Relaxed structures from a DFT study of a Si dangling bond (backed by three Si, a model of the Pb1 centre) near the interface of SiO2 on Si(001) (model 3)

They can include metastable forms and reference structures, such as a clean host or a free molecule. Learned potentials proposed many of the starting structures, and made any amorphous part.

A reaction's end (H6O69Si133, charge -1, net moment 1 μB), relaxed in r2SCAN:
208
Lattice="10.8886 0 0 0 10.8886 0 0.5359 0.1607 30.0152" pbc="T T T"
O 2.809 8.193 0.143
O 8.316 2.703 0.236
Si 4.398 4.105 0.636
Si 1.654 7.1 0.602
Si 3.93 9.313 0.622
Si 1.288 1.288 0.717
Si 9.14 9.101 0.745
Si 7.247 1.561 0.771
Si 9.428 3.776 0.826
Si 7.45 7.381 0.767
Si 2.815 5.41 1.846
Si 5.574 8.211 1.942
Si 2.832 0.035 1.967
Si 8.321 5.52 1.965
Si 0.09 8.207 1.968
Si 5.675 2.769 2.056
Si 8.298 10.845 2.096
Si 0.04 2.62 2.171
Si 4.227 1.385 3.332
Si 1.486 4.087 3.323
Si 4.218 6.763 3.262
Si 1.456 9.569 3.346
Si 6.982 4.164 3.398
Si 9.712 6.79 3.377
Si 6.838 9.566 3.411
Si 9.629 1.268 3.519
Si 2.85 8.155 4.639
Si 2.854 2.739 4.696
Si 0.16 5.434 4.739
Si 5.555 5.469 4.723
Si 8.277 8.166 4.693
Si 5.531 0.042 4.77
Si 8.29 2.739 4.761
Si 0.144 10.849 4.817
Si 1.502 1.377 6.097
Si 6.913 1.396 6.116
Si 4.208 4.096 6.08
Si 9.678 4.075 6.103
Si 1.516 6.817 6.069
Si 6.926 6.823 6.085
Si 4.173 9.519 6.069
Si 9.629 9.496 6.112
Si 8.291 5.438 7.431
Si 11.015 8.145 7.443
Si 5.558 8.186 7.442
Si 2.838 10.887 7.449
Si 0.138 2.719 7.471
Si 5.559 2.75 7.463
Si 2.858 5.46 7.45
Si 8.285 10.9 7.454
Si 4.196 1.377 8.797
Si 9.648 1.363 8.835
Si 1.506 4.083 8.814
Si 6.94 4.095 8.823
Si 4.216 6.82 8.827
Si 9.659 6.781 8.795
Si 1.468 9.526 8.808
Si 6.906 9.556 8.812
Si 8.279 8.152 10.118
Si 5.553 0.056 10.166
Si 2.875 2.74 10.185
Si 8.278 2.722 10.203
Si 5.577 5.448 10.183
Si 11.017 5.423 10.161
Si 2.839 8.186 10.182
Si 11.014 10.882 10.186
Si 1.517 1.361 11.529
Si 9.667 4.084 11.549
Si 1.49 6.775 11.52
Si 6.948 6.813 11.525
Si 9.618 9.493 11.49
Si 4.186 9.601 11.526
Si 6.846 1.427 11.579
Si 4.267 4.065 11.572
Si 10.965 8.106 12.84
Si 5.565 8.221 12.815
Si 8.194 10.837 12.791
Si 11.049 2.705 12.878
Si 2.891 5.437 12.88
Si 8.338 5.485 12.896
Si 2.869 10.951 12.967
Si 5.673 2.888 13.068
Si 9.596 1.272 14.062
Si 1.436 9.457 14.135
Si 4.225 6.907 14.187
Si 1.562 4.044 14.251
Si 9.671 6.796 14.322
Si 6.882 9.522 14.253
Si 4.249 1.457 14.355
Si 7.222 4.391 14.635
Si 10.875 10.742 15.401
Si 2.79 8.177 15.525
Si 8.415 2.599 15.563
H 8.179 5.21 15.649
Si 11.085 5.387 15.595
Si 8.251 8.175 15.63
Si 5.688 5.84 15.661
Si 5.575 10.907 15.661
Si 3.063 2.964 15.768
O 1.031 0.895 16.119
Si 10.105 3.641 16.767
Si 7.269 1.104 16.935
Si 4.206 4.642 16.872
Si 1.783 6.545 16.898
Si 4 9.634 16.879
Si 9.386 9.728 16.908
Si 0.819 2.028 17.262
O 2.351 2.587 17.261
Si 6.895 7.141 17.257
O 2.982 5.581 17.469
O 8.324 10.851 17.486
H 3.095 10.565 17.612
O 5.045 4.029 18.137
O 6.728 1.955 18.228
O 1.084 7.207 18.218
O 9.979 8.964 18.241
Si 5.389 8.555 18.378
O 11.217 1.2 18.572
Si 6.334 3.389 18.858
O 7.62 4.395 18.864
O 9.574 6.388 18.929
Si 10.611 7.645 18.946
Si 7.993 5.979 19.079
O 5.984 9.835 19.254
O 4.762 7.538 19.529
Si 10.921 1.208 20.147
O 5.868 3.133 20.378
O 9.328 1.153 20.509
O 11.012 8.08 20.459
O 0.671 2.564 20.725
O 7.711 6.273 20.68
Si 5.645 10.407 20.73
O 4.665 0.8 20.766
O 0.687 10.735 20.756
O 3.271 2.976 20.998
Si 4.565 7.674 21.13
Si 4.734 2.355 21.216
O 1.586 4.946 21.428
Si 10.914 9.397 21.39
O 7.027 10.89 21.399
O 3.044 7.252 21.492
Si 8.591 0.23 21.629
Si 1.799 3.326 21.579
O 4.908 9.208 21.552
O 9.335 9.681 21.654
O 5.532 6.693 21.974
Si 7.024 6.101 22.137
Si 2.343 6.059 22.324
O 6.99 4.552 22.636
O 5.216 2.527 22.76
O 0.772 9.134 22.793
O 8.766 0.942 23.066
O 1.583 2.801 23.091
O 3.496 5.236 23.114
O 7.753 6.951 23.319
O 1.37 6.675 23.453
Si 6.213 3.495 23.593
H 2.035 3.235 23.822
Si 0.677 8.039 23.968
O 10.041 7.704 24.299
O 7.22 2.556 24.441
Si 8.097 1.197 24.502
O 5.352 4.348 24.672
Si 3.935 5.11 24.652
Si 8.581 7.195 24.685
O 7.181 10.798 24.92
O 2.757 4.205 25.317
O 4.054 6.565 25.333
O 1.376 8.61 25.291
O 9.319 1.419 25.539
O 8.69 5.793 25.51
O 7.942 8.349 25.641
O 5.431 8.826 25.728
Si 6.882 9.545 25.914
H 2.845 10.587 25.874
O 0.759 2.688 26.161
Si 4.545 7.651 26.43
Si 2.153 9.428 26.446
Si 10.159 2.228 26.649
Si 2.04 3.562 26.614
O 9.354 3.601 26.984
Si 8.965 5.18 26.984
O 3.25 8.385 27.072
O 3.126 2.607 27.333
O 5.3 4.141 27.42
O 6.937 10.166 27.419
O 5.409 6.824 27.535
O 1.639 4.776 27.593
O 1.097 9.954 27.557
O 5.381 1.433 27.732
O 10.191 6.023 27.663
O 7.611 5.353 27.842
O 10.362 1.19 27.884
Si 4.577 2.807 28.013
Si 6.026 5.434 28.106
Si 6.156 0.215 28.487
Si 0.574 5.526 28.549
Si 11.027 10.763 28.58
O 9.915 9.741 29.18
O 1.367 6.727 29.284
H 7.7 7.308 29.347
O 5.096 10.177 29.289
O 7.214 0.914 29.48
O 4.42 3.099 29.598
O 10.892 4.447 29.597
H 2.341 2.387 29.731
O 5.761 5.348 29.708
O 0.964 0.331 29.887

A reaction's end (H6O69Si133, charge -1, net moment 1 μB), relaxed in r2SCAN:
208
Lattice="10.8886 0 0 0 10.8886 0 0.5359 0.1607 30.0152" pbc="T T T"
O 8.32 2.699 0.246
O 2.813 8.187 0.152
Si 4.4 4.106 0.646
Si 1.66 7.098 0.621
Si 3.932 9.308 0.639
Si 1.292 1.282 0.733
Si 7.248 1.56 0.786
Si 9.434 3.766 0.845
Si 7.455 7.374 0.783
Si 9.14 9.095 0.76
Si 2.819 5.406 1.858
Si 2.833 0.027 1.982
Si 8.327 5.512 1.977
Si 0.091 8.203 1.981
Si 5.577 8.205 1.952
Si 5.676 2.768 2.067
Si 8.297 10.838 2.106
Si 0.042 2.608 2.186
Si 4.227 1.381 3.34
Si 1.489 4.077 3.329
Si 4.221 6.758 3.273
Si 6.985 4.161 3.411
Si 9.716 6.783 3.389
Si 1.456 9.562 3.36
Si 6.839 9.559 3.421
Si 9.627 1.259 3.531
Si 2.853 8.146 4.641
Si 2.855 2.732 4.698
Si 0.163 5.42 4.739
Si 5.557 5.465 4.729
Si 8.279 8.16 4.692
Si 5.531 0.035 4.77
Si 8.29 2.732 4.763
Si 0.142 10.839 4.824
Si 1.502 1.37 6.098
Si 6.915 1.386 6.115
Si 4.207 4.088 6.081
Si 9.682 4.063 6.104
Si 1.519 6.803 6.066
Si 6.931 6.819 6.089
Si 4.174 9.511 6.069
Si 9.628 9.485 6.116
Si 2.858 5.447 7.443
Si 8.3 5.43 7.421
Si 11.017 8.131 7.427
Si 5.559 8.181 7.436
Si 2.837 10.876 7.436
Si 8.283 10.888 7.447
Si 0.136 2.707 7.469
Si 5.559 2.739 7.45
Si 9.645 1.348 8.829
Si 4.198 1.364 8.781
Si 1.504 4.072 8.809
Si 6.944 4.083 8.801
Si 4.212 6.814 8.814
Si 9.667 6.772 8.787
Si 1.47 9.511 8.788
Si 6.91 9.543 8.811
Si 5.583 5.442 10.143
Si 11.022 5.415 10.148
Si 8.289 8.14 10.102
Si 5.54 10.923 10.148
Si 2.871 2.716 10.159
Si 8.28 2.719 10.18
Si 2.839 8.185 10.162
Si 11.01 10.849 10.158
Si 1.515 1.323 11.489
Si 6.864 1.387 11.543
Si 4.25 4.08 11.521
Si 9.672 4.072 11.528
Si 1.501 6.773 11.503
Si 6.938 6.807 11.498
Si 9.625 9.47 11.485
Si 4.184 9.584 11.522
Si 11.052 2.672 12.815
Si 10.964 8.074 12.83
Si 5.581 8.217 12.8
Si 8.214 10.823 12.779
Si 8.281 5.431 12.865
Si 2.916 5.454 12.858
Si 2.849 10.921 12.944
Si 5.549 2.769 12.982
Si 9.579 1.303 14.037
Si 1.419 9.445 14.14
Si 1.582 4.023 14.152
Si 4.304 6.866 14.196
Si 6.896 9.516 14.242
Si 6.984 4.125 14.334
Si 9.615 6.763 14.274
Si 4.176 1.427 14.394
Si 10.789 5.034 15.362
Si 10.879 10.787 15.376
Si 8.445 2.697 15.528
Si 2.894 8.236 15.489
Si 5.794 5.736 15.643
Si 8.272 8.178 15.636
Si 5.616 10.936 15.644
Si 2.989 2.997 15.775
O 0.992 0.982 16.088
H 0.914 6.005 16.228
Si 7.306 1.17 16.897
Si 4.253 4.608 16.867
Si 4.069 9.674 16.883
Si 9.423 9.755 16.887
Si 9.895 3.765 17.044
Si 2.021 6.748 17.041
Si 0.671 2.124 17.218
O 2.203 2.725 17.239
Si 6.943 7.106 17.266
O 8.351 10.889 17.42
O 3.103 5.643 17.492
H 3.128 10.582 17.601
O 5.047 3.979 18.142
O 6.791 1.984 18.225
O 10.026 8.998 18.224
O 1.138 7.247 18.287
Si 5.417 8.54 18.381
O 11.163 1.225 18.532
Si 6.337 3.379 18.9
O 7.561 4.441 19.001
O 9.601 6.456 19
Si 10.636 7.704 18.987
Si 8.029 6 19.145
O 6.014 9.811 19.264
O 4.756 7.531 19.515
Si 10.892 1.255 20.112
O 5.836 3.072 20.392
O 9.305 1.188 20.505
O 11.049 8.157 20.483
O 0.643 2.617 20.674
O 7.748 6.336 20.736
Si 5.656 10.388 20.74
O 4.642 0.756 20.785
O 0.683 10.804 20.753
O 3.242 2.94 21.021
Si 4.567 7.654 21.124
Si 4.702 2.313 21.241
O 1.594 4.968 21.389
Si 10.932 9.472 21.416
O 7.026 10.903 21.402
O 3.038 7.264 21.476
Si 8.587 0.269 21.637
Si 1.767 3.346 21.56
O 4.942 9.175 21.557
O 9.348 9.729 21.668
O 5.511 6.642 21.949
Si 7.013 6.093 22.163
Si 2.324 6.077 22.311
O 6.983 4.532 22.627
O 5.195 2.506 22.777
O 0.787 9.202 22.818
O 8.747 0.984 23.071
O 1.499 2.844 23.072
O 3.458 5.253 23.119
O 1.328 6.706 23.41
O 7.683 6.943 23.375
Si 6.194 3.489 23.598
H 1.962 3.252 23.811
Si 0.65 8.065 23.957
O 9.999 7.743 24.23
Si 8.084 1.208 24.518
O 7.193 2.559 24.463
O 5.332 4.363 24.656
Si 3.911 5.12 24.654
Si 8.571 7.208 24.701
O 7.184 10.794 24.925
O 2.74 4.206 25.317
O 4.038 6.574 25.332
O 1.331 8.578 25.313
O 8.735 5.81 25.52
O 9.307 1.431 25.55
O 7.949 8.356 25.672
O 5.433 8.824 25.734
H 2.804 10.57 25.833
Si 6.88 9.55 25.931
O 0.754 2.684 26.167
Si 4.536 7.655 26.434
Si 2.127 9.421 26.442
Si 2.033 3.562 26.622
Si 10.154 2.232 26.664
O 9.356 3.61 26.997
Si 8.972 5.19 27
O 3.24 8.395 27.065
O 3.122 2.611 27.336
O 5.295 4.141 27.42
O 6.931 10.176 27.43
O 5.391 6.822 27.539
O 1.629 4.777 27.596
O 1.087 9.962 27.557
O 5.373 1.432 27.742
O 10.187 6.028 27.7
O 7.6 5.366 27.826
O 10.353 1.19 27.894
Si 4.572 2.809 28.021
Si 6.018 5.436 28.109
Si 6.15 0.22 28.505
Si 0.577 5.522 28.573
Si 11.023 10.765 28.592
O 9.916 9.739 29.193
O 1.378 6.719 29.3
O 5.095 10.176 29.305
H 7.701 7.297 29.364
O 7.21 0.922 29.492
O 4.419 3.104 29.604
O 10.903 4.436 29.616
O 5.764 5.345 29.711
H 2.35 2.386 29.755
O 0.969 0.333 29.89

A reaction's end (H6O69Si133, charge -1, net moment 1 μB), relaxed in r2SCAN:
208
Lattice="10.8886 0 0 0 10.8886 0 0.5359 0.1607 30.0152" pbc="T T T"
O 2.812 8.198 0.145
O 8.319 2.71 0.241
Si 4.399 4.112 0.634
Si 1.657 7.106 0.605
Si 3.932 9.319 0.626
Si 1.288 1.294 0.716
Si 9.142 9.105 0.745
Si 7.248 1.568 0.773
Si 9.432 3.781 0.833
Si 7.453 7.386 0.769
Si 2.818 5.415 1.847
Si 5.577 8.217 1.944
Si 2.832 0.042 1.968
Si 8.324 5.527 1.969
Si 0.092 8.214 1.97
Si 5.676 2.778 2.056
Si 8.3 10.85 2.096
Si 0.043 2.624 2.175
Si 4.227 1.394 3.331
Si 1.488 4.093 3.323
Si 4.22 6.77 3.262
Si 1.456 9.577 3.348
Si 6.98 4.175 3.399
Si 9.715 6.798 3.38
Si 6.841 9.574 3.412
Si 9.629 1.275 3.519
Si 2.853 8.162 4.636
Si 2.856 2.747 4.696
Si 0.164 5.441 4.738
Si 5.556 5.48 4.724
Si 8.28 8.176 4.694
Si 5.532 0.05 4.767
Si 8.29 2.75 4.755
Si 0.144 10.857 4.818
Si 1.502 1.385 6.097
Si 6.917 1.405 6.109
Si 4.208 4.106 6.08
Si 9.68 4.083 6.098
Si 1.521 6.825 6.068
Si 6.928 6.833 6.088
Si 4.174 9.527 6.066
Si 9.632 9.505 6.115
Si 8.301 5.451 7.428
Si 0.133 8.154 7.441
Si 5.559 8.199 7.443
Si 2.838 10.892 7.445
Si 11.021 2.726 7.467
Si 5.564 2.759 7.454
Si 2.861 5.468 7.452
Si 8.287 10.915 7.45
Si 4.199 1.385 8.781
Si 9.654 1.365 8.839
Si 1.49 4.098 8.806
Si 6.947 4.104 8.809
Si 4.221 6.829 8.828
Si 9.666 6.796 8.796
Si 1.474 9.531 8.81
Si 6.907 9.575 8.808
Si 8.288 8.179 10.109
Si 5.539 0.06 10.159
Si 2.86 2.739 10.151
Si 8.289 2.738 10.193
Si 11.019 5.442 10.165
Si 5.603 5.465 10.169
Si 2.841 8.191 10.184
Si 11.018 10.88 10.19
Si 1.526 1.362 11.518
Si 4.232 4.103 11.511
Si 9.68 4.086 11.548
Si 1.497 6.784 11.534
Si 6.965 6.839 11.52
Si 9.625 9.497 11.509
Si 4.191 9.601 11.531
Si 6.878 1.405 11.554
Si 5.583 8.236 12.821
Si 8.213 10.847 12.814
Si 11.073 2.716 12.859
Si 2.907 5.451 12.89
Si 8.348 5.503 12.886
Si 10.958 8.092 12.861
Si 5.515 2.776 12.955
Si 2.85 10.927 12.96
Si 9.626 1.301 14.047
Si 1.571 4.053 14.237
Si 6.75 4.394 14.161
Si 4.234 6.94 14.196
Si 1.418 9.456 14.164
Si 6.911 9.518 14.269
Si 4.211 1.405 14.398
Si 9.704 6.748 14.367
H 7.627 3.477 15.194
Si 10.88 10.783 15.414
Si 2.785 8.19 15.54
Si 11.087 5.285 15.643
Si 8.298 8.168 15.647
Si 5.698 5.847 15.653
Si 5.63 10.92 15.684
Si 8.791 2.498 15.816
Si 3.038 2.956 15.765
O 1.031 0.956 16.099
Si 4.217 4.614 16.849
Si 1.78 6.524 16.888
Si 4.027 9.641 16.875
Si 9.426 9.724 16.937
Si 7.346 1.093 16.993
Si 10.098 3.808 17.197
Si 0.776 2.087 17.264
O 2.338 2.612 17.256
Si 6.935 7.126 17.267
O 3.024 5.593 17.427
H 3.137 10.579 17.618
O 8.293 10.752 17.555
O 5.053 3.997 18.107
O 1.103 7.147 18.239
O 10.066 8.967 18.245
O 6.765 1.963 18.256
Si 5.387 8.531 18.378
O 0.348 1.156 18.548
Si 6.315 3.381 18.89
O 7.553 4.428 18.977
O 9.567 6.442 19.006
Si 10.656 7.645 18.979
Si 8.002 5.99 19.137
O 5.978 9.807 19.258
O 4.761 7.509 19.521
Si 10.912 1.2 20.118
O 5.798 3.104 20.384
O 9.316 1.12 20.478
O 11.078 8.098 20.48
O 0.627 2.569 20.704
O 7.709 6.327 20.725
Si 5.645 10.372 20.74
O 4.654 0.756 20.791
O 0.698 10.755 20.776
O 3.222 2.913 21.04
Si 4.551 7.642 21.124
Si 4.693 2.312 21.241
O 1.574 4.937 21.403
Si 10.944 9.412 21.41
O 7.032 10.852 21.397
O 3.025 7.238 21.476
Si 8.597 0.211 21.618
Si 1.747 3.315 21.577
O 4.914 9.167 21.556
O 9.357 9.671 21.662
O 5.494 6.643 21.971
Si 6.997 6.091 22.159
Si 2.32 6.047 22.309
O 6.983 4.53 22.623
O 5.2 2.5 22.775
O 0.791 9.152 22.821
O 8.76 0.944 23.048
O 1.488 2.825 23.096
O 3.467 5.222 23.108
O 1.344 6.666 23.435
O 7.677 6.94 23.368
Si 6.203 3.48 23.589
H 1.957 3.248 23.822
Si 0.655 8.025 23.964
O 10.005 7.699 24.238
O 7.214 2.547 24.439
Si 8.101 1.194 24.49
Si 3.925 5.109 24.64
O 5.343 4.347 24.658
Si 8.564 7.192 24.694
O 7.196 10.79 24.918
O 2.752 4.208 25.32
O 4.056 6.568 25.312
O 1.321 8.55 25.325
O 9.326 1.425 25.523
O 8.704 5.792 25.517
O 7.956 8.348 25.666
O 5.441 8.825 25.722
H 2.801 10.55 25.809
Si 6.891 9.545 25.919
O 0.761 2.69 26.164
Si 4.548 7.65 26.414
Si 2.131 9.403 26.432
Si 10.16 2.227 26.643
Si 2.041 3.564 26.618
O 9.354 3.597 26.989
Si 8.969 5.177 26.991
O 3.252 8.384 27.055
O 3.126 2.607 27.334
O 5.302 4.14 27.417
O 6.938 10.171 27.421
O 5.407 6.821 27.521
O 1.642 4.776 27.6
O 1.108 9.956 27.561
O 5.381 1.434 27.733
O 10.191 6.02 27.675
O 7.611 5.353 27.843
O 10.358 1.183 27.874
Si 4.577 2.808 28.013
Si 6.025 5.436 28.1
Si 6.159 0.22 28.49
Si 0.579 5.527 28.556
Si 11.03 10.764 28.577
O 9.921 9.74 29.18
O 1.371 6.731 29.287
H 7.7 7.31 29.35
O 5.1 10.181 29.294
O 7.215 0.922 29.482
O 4.423 3.104 29.599
O 10.902 4.451 29.609
H 2.342 2.396 29.735
O 5.757 5.356 29.702
O 0.961 0.341 29.885

A reaction's end (H6O69Si133, charge -1, net moment 1 μB), relaxed in r2SCAN:
208
Lattice="10.8886 0 0 0 10.8886 0 0.5359 0.1607 30.0152" pbc="T T T"
O 2.81 8.2 0.142
O 8.318 2.712 0.237
Si 4.396 4.114 0.635
Si 1.655 7.109 0.602
Si 3.931 9.32 0.623
Si 1.287 1.295 0.715
Si 9.14 9.107 0.742
Si 7.248 1.571 0.771
Si 9.431 3.782 0.831
Si 7.45 7.387 0.765
Si 2.815 5.418 1.846
Si 5.575 8.217 1.942
Si 2.832 0.043 1.966
Si 8.321 5.528 1.965
Si 0.09 8.217 1.967
Si 5.675 2.78 2.055
Si 8.298 10.852 2.093
Si 0.041 2.624 2.173
Si 4.225 1.397 3.328
Si 1.485 4.095 3.32
Si 4.218 6.771 3.262
Si 1.454 9.579 3.346
Si 6.981 4.175 3.4
Si 9.709 6.803 3.373
Si 6.838 9.576 3.407
Si 9.626 1.275 3.519
Si 2.85 8.164 4.634
Si 2.853 2.75 4.692
Si 0.157 5.445 4.728
Si 5.555 5.479 4.723
Si 8.276 8.179 4.689
Si 5.529 0.052 4.763
Si 8.29 2.748 4.759
Si 0.142 10.858 4.817
Si 1.5 1.389 6.093
Si 6.911 1.404 6.111
Si 4.206 4.104 6.078
Si 9.681 4.089 6.094
Si 1.514 6.823 6.061
Si 6.928 6.836 6.084
Si 4.171 9.529 6.062
Si 9.626 9.506 6.112
Si 2.852 5.468 7.443
Si 8.296 5.451 7.424
Si 5.554 8.198 7.438
Si 11.015 8.154 7.433
Si 2.837 10.895 7.441
Si 0.138 2.738 7.463
Si 5.559 2.757 7.457
Si 8.282 10.911 7.453
Si 4.196 1.381 8.79
Si 9.642 1.392 8.821
Si 1.508 4.091 8.816
Si 6.939 4.108 8.807
Si 4.2 6.836 8.815
Si 9.664 6.793 8.791
Si 1.466 9.536 8.795
Si 6.906 9.561 8.812
Si 8.283 8.158 10.112
Si 2.874 2.735 10.181
Si 8.279 2.75 10.194
Si 11.025 5.437 10.159
Si 5.575 5.466 10.155
Si 2.831 8.202 10.175
Si 5.541 10.94 10.163
Si 11.009 10.904 10.153
Si 1.512 1.356 11.518
Si 4.254 4.096 11.546
Si 9.683 4.093 11.547
Si 1.504 6.782 11.523
Si 6.938 6.822 11.514
Si 9.613 9.527 11.459
Si 4.182 9.595 11.534
Si 6.868 1.414 11.554
Si 5.571 8.226 12.823
Si 10.973 8.162 12.782
Si 8.209 10.853 12.8
Si 11.055 2.702 12.862
Si 8.27 5.437 12.878
Si 2.911 5.456 12.892
Si 5.57 2.787 13.014
Si 2.851 10.937 12.965
Si 9.584 1.316 14.068
Si 9.427 7.035 14.117
Si 1.601 4.019 14.207
Si 4.29 6.876 14.216
Si 1.44 9.441 14.155
Si 6.846 9.575 14.252
Si 4.19 1.435 14.414
Si 7.023 4.125 14.381
H 10.367 6.158 15.161
Si 10.891 10.78 15.385
Si 2.8 8.129 15.531
Si 8.5 2.708 15.593
Si 5.795 5.731 15.65
Si 8.196 8.273 15.654
Si 5.573 10.937 15.693
Si 3.029 2.982 15.796
Si 0.39 5.015 15.87
O 1.022 0.965 16.08
Si 7.305 1.176 16.921
Si 4.258 4.618 16.896
Si 3.997 9.613 16.876
Si 9.427 9.779 16.911
Si 1.847 6.494 16.956
Si 9.954 3.679 17.195
Si 0.737 2.057 17.268
O 2.276 2.651 17.267
Si 6.921 7.112 17.266
O 3.152 5.67 17.522
O 8.364 10.913 17.455
H 3.076 10.526 17.613
O 5.049 3.968 18.162
O 1.104 7.201 18.228
O 10.015 8.988 18.229
O 6.793 1.981 18.255
Si 5.37 8.517 18.376
O 0.401 1.099 18.56
Si 6.339 3.38 18.918
O 7.553 4.452 18.998
O 9.581 6.455 18.999
Si 10.645 7.681 18.964
Si 8.015 6.01 19.145
O 5.977 9.798 19.242
O 4.756 7.506 19.532
Si 10.947 1.193 20.124
O 5.851 3.079 20.417
O 9.35 1.122 20.478
O 11.074 8.131 20.463
O 0.662 2.577 20.675
O 7.729 6.348 20.736
Si 5.663 10.368 20.728
O 4.67 0.75 20.799
O 0.729 10.767 20.818
O 3.257 2.92 21.038
Si 4.561 7.643 21.135
Si 4.721 2.304 21.255
O 1.602 4.94 21.391
Si 10.96 9.421 21.428
O 7.057 10.85 21.366
O 3.034 7.251 21.5
Si 8.614 0.224 21.616
Si 1.776 3.318 21.562
O 4.943 9.166 21.558
O 9.377 9.686 21.69
O 5.502 6.636 21.973
Si 7.008 6.096 22.165
Si 2.334 6.045 22.315
O 6.996 4.534 22.631
O 5.213 2.497 22.794
O 0.809 9.13 22.831
O 8.749 0.971 23.04
O 1.503 2.823 23.077
O 3.48 5.22 23.111
O 1.345 6.644 23.441
O 7.678 6.949 23.376
Si 6.215 3.486 23.6
H 1.973 3.235 23.808
Si 0.662 8.005 23.974
O 10.011 7.687 24.245
Si 8.105 1.202 24.492
O 7.222 2.558 24.459
Si 3.933 5.111 24.646
O 5.354 4.357 24.666
Si 8.566 7.192 24.702
O 7.204 10.793 24.914
O 2.761 4.208 25.322
O 4.057 6.572 25.316
O 1.327 8.526 25.337
O 9.337 1.422 25.519
O 8.696 5.791 25.522
O 7.966 8.354 25.673
O 5.449 8.825 25.717
H 2.791 10.543 25.796
Si 6.897 9.549 25.917
O 0.765 2.693 26.158
Si 4.556 7.654 26.415
Si 2.134 9.397 26.433
Si 10.165 2.226 26.64
Si 2.044 3.566 26.617
O 9.357 3.594 26.987
Si 8.968 5.173 26.994
O 3.264 8.392 27.059
O 3.124 2.607 27.337
O 5.297 4.143 27.419
O 6.938 10.178 27.419
O 5.417 6.823 27.52
O 1.642 4.778 27.597
O 1.111 9.953 27.561
O 5.379 1.437 27.733
O 10.19 6.019 27.675
O 10.366 1.184 27.872
O 7.612 5.344 27.851
Si 4.575 2.81 28.015
Si 6.026 5.436 28.103
Si 6.158 0.223 28.489
Si 0.579 5.528 28.555
Si 11.033 10.763 28.576
O 9.92 9.743 29.176
O 1.371 6.733 29.284
H 7.696 7.314 29.346
O 5.101 10.183 29.293
O 7.215 0.925 29.481
O 4.421 3.104 29.601
O 10.903 4.451 29.609
H 2.338 2.398 29.733
O 5.753 5.359 29.704
O 0.964 0.339 29.884
